Computed values

Crystal & Space group & Theory & Result & experiment \\
\hline
Fr2PuF6 & P-3m1 & r2SCAN shifted to the HSE06 gap & long-wavelength refractive index 1.55; clamped-ion dielectric permittivity ε(∞) 2.39; refractive index at 589 nm 1.56; double refraction at long wavelengths 0.032; optical birefringence at 589 nm 0.033; Vd 78 & - \\
InPaB₂O₆ & C2/c & r2SCAN shifted to the HSE06 gap & long-wavelength refractive index 2.05; clamped-ion dielectric permittivity ε(∞) 4.21; refractive index at 589 nm 2.14; double refraction at long wavelengths 0.126; optical birefringence at 589 nm 0.148; Vd 15 & - \\
AuNpO₈Te₂ & C2/m & r2SCAN shifted to the HSE06 gap+SOC & long-wavelength refractive index 2.46; clamped-ion dielectric permittivity ε(∞) 6.05; refractive index at 589 nm 2.10; double refraction at long wavelengths 0.332; optical birefringence at 589 nm 0.131; photon energy at which the direct absorption coefficient reaches 1 μm⁻¹ 1.39 eV & - \\
TiMgNaCl₆ & C2/c & r2SCAN+U shifted to the HSE06 gap & long-wavelength refractive index 1.75; clamped-ion dielectric permittivity ε(∞) 3.07; refractive index at 589 nm 1.79; double refraction at long wavelengths 0.037; optical birefringence at 589 nm 0.045; photon energy at which the direct absorption coefficient reaches 1 μm⁻¹ 2.87 eV & - \\
K4P2O7 & P63/mmc & r2SCAN shifted to the HSE06 gap & long-wavelength refractive index 1.50; clamped-ion dielectric permittivity ε(∞) 2.26; refractive index at 589 nm 1.51; double refraction at long wavelengths 0.002; optical birefringence at 589 nm 0.002; Vd 74 & K4P2O7 (phase not stated): refractive index = 1.495 (at 589 nm, in the basal plane) \\
WPaCaO₆ & P3̄1c & r2SCAN shifted to the HSE06 gap & long-wavelength refractive index 2.30; clamped-ion dielectric permittivity ε(∞) 5.30; refractive index at 589 nm 2.42; double refraction at long wavelengths 0.483; optical birefringence at 589 nm 0.789; photon energy at which the direct absorption coefficient reaches 1 μm⁻¹ 1.28 eV & - \\
NbTl₃Se₃S & R3m & r2SCAN shifted to the HSE06 gap+SOC & long-wavelength refractive index 2.84; clamped-ion dielectric permittivity ε(∞) 8.08; refractive index at 589 nm 3.25; double refraction at long wavelengths 0.016; optical birefringence at 589 nm 0.008; photon energy at which the direct absorption coefficient reaches 1 μm⁻¹ 2.45 eV & - \\
C₁₂H₃₀N₂O₁₄ & P1̄ & r2SCAN+rVV10 shifted to the HSE06 gap & long-wavelength refractive index 1.56; clamped-ion dielectric permittivity ε(∞) 2.44; refractive index at 589 nm 1.57; double refraction at long wavelengths 0.124; optical birefringence at 589 nm 0.132; Vd 60 & - \\
PuNaH₂Br₈ & P1̄ & r2SCAN+rVV10 shifted to the HSE06 gap & long-wavelength refractive index 2.04; clamped-ion dielectric permittivity ε(∞) 4.15; refractive index at 589 nm 2.23; double refraction at long wavelengths 0.039; optical birefringence at 589 nm 0.683; photon energy at which the direct absorption coefficient reaches 1 μm⁻¹ 1.74 eV & - \\
HfMg₆O₈ & Fm3̄m & r2SCAN shifted to the HSE06 gap & long-wavelength refractive index 1.76; clamped-ion dielectric permittivity ε(∞) 3.11; refractive index at 589 nm 1.78; Vd 56; photon energy at which the direct absorption coefficient reaches 1 μm⁻¹ 6.24 eV; calculated absorption edge offset above Eg 0.05 eV & - \\
SnBe₂SiP₄ & I4̄ & r2SCAN shifted to the HSE06 gap & long-wavelength refractive index 3.02; clamped-ion dielectric permittivity ε(∞) 9.09; refractive index at 589 nm 3.32; double refraction at long wavelengths 0.063; optical birefringence at 589 nm 0.113; photon energy at which the direct absorption coefficient reaches 1 μm⁻¹ 2.29 eV & - \\
TiCrLaBaO₆ & F4̄3m & r2SCAN+U shifted to the HSE06 gap & long-wavelength refractive index 2.26; clamped-ion dielectric permittivity ε(∞) 5.12; refractive index at 589 nm 2.34; Vd 22; photon energy at which the direct absorption coefficient reaches 1 μm⁻¹ 4.08 eV; calculated absorption edge offset above Eg 0.76 eV & - \\